Simulation summary

r²SCAN run on beta-divanadium nitride (213̄1) [P3̄1m] finished: work function = 3.80 eV
r²SCAN run on fcc titanium (100) finished: work function = 3.96 eV; vs lab value: Ti (P63/mmc): work function 4.1 eV (photoelectric)